DFT results

[LAK on r2SCAN geometries] amorphous In-Ga-Zn oxide (In:Ga:Zn = 5:1:6), O atom (bonded to 2 In and 2 Zn; 3.64 Å from the defect) (the lower in coupling of 2 such) at an O vacancy holding one H (charge -1; as H on metal; the missing O was bonded to 1 In, 1 Ga and 1 Zn; nearest metals In at 1.7 Å, In at 2.0 Å, In at 2.3 Å, Zn at 2.3 Å and Zn at 3.7 Å) (remark: such values missed their lab check; a learned potential made the glass; the structure isn't a minimum in HSE06; metals trap two of the electrons, and in HSE06 such forms are almost never as stable as charge +1): ¹⁷O QCC (C_Q) = -3.16 MHz
[scalar-relativistic MP2] free pair of neutral carbon and aluminum atoms, lowest electronic state found, classical scattering by the repulsive part of the potential, by centre-of-mass energy (remark: not checked against measurements): transport cross-section σ_tr at E = 100 eV = 1.75 Å², transport cross-section σ_tr at E = 300 eV = 0.865 Å², transport cross-section σ_tr at E = 1000 eV = 0.358 Å², transport cross-section σ_tr at E = 3000 eV = 0.126 Å²
[HSE06 on r2SCAN+rVV10 geometries] zb-AlN:Er with Er on 41.7% of cation sites, stress-free, one quasi-random Al28Er20N48 cell (remark: not checked against measurements): ΔE relative to wurtzite = 104.3 meV per formula unit
[PBEsol ΔSCF on r2SCAN+rVV10 geometries] hydroxylated monoclinic HfO₂(-111) surface (2.3 terminal OH/nm², 2.3 bridging OH/nm²), surface O atom (bonded to Hf, and to Hf of the adsorbate; 0.3 Å above the adsorbate-free surface's top heavy atom; one of 2 alike) beside the adsorbed product of the step O-H* + (O)2Hf(NMe2)2* → (O)3Hf(NMe2)* + HNMe2 (earlier: Hf(NMe2)4 binds at O-H and loses NMe2 as HNMe2, then the grafted group loses NMe2 as HNMe2 to another O-H), coverage 0.76 per nm² (remark: its lab check passed, but had no case like this; the product may have lower forms): O 1s core-level binding energy (CLBE, from the surface's pre-adsorption vacuum level, aligned to one measured peak) = 534.50 eV, binding energy offset of the oxygen 1s photoemission peak from the substrate's own peak = -0.85 eV
[optB86b-vdW] 4-layer stack of BN in Ab Ca Ac Ca stacking, sites lettered from the bottom, anions in capitals (remark: not checked against measurements): lattice constant a (taken from the isolated layer and kept fixed) = 2.510 angstrom, interlayer binding energy E_b per interface = 25.24 meV Å⁻², change in electrostatic potential from the bottom vacuum to the top vacuum = -143.3 mV, out-of-plane 2D polarization (positive upward) = -1.269 pC/m
[r2SCAN+rVV10] clean Si(111)-2×2 with adatoms, band of the antisymmetric B-H stretch of BH2 bonded to Si (one mode per cell) at the reacting site after the step BH3(g) → BH2* + H* (at an adatom and the nearest rest atom (bare Si and bare Si)), 1.5 nm² cell (remark: the product may have lower forms): mean length of the bonds involved in the stretch = 1.195 angstrom, k_∥ (Cartesian, interatomic, along the bond) = 22.0 eV/Å²
[ωB97M-V//ωB97X-D3(BJ)] gas-phase ion-pair formation e⁻ + MoCl5(NMe3) → MoCl4(NMe3)⁺ + Cl⁻ + e⁻ (remark: not checked against measurements): thermochemical threshold at 0 K = 6.13 eV
[LAK on r2SCAN geometries] a-InGaO (In:Ga = 1:1), O atom (bonded to 1 In and 3 Ga at 1.88 to 2.15 Å), defect-free, quenched sample 1 (remark: such values missed their lab check; a learned potential made the glass): ¹⁷O QCC (C_Q) = -2.47 MHz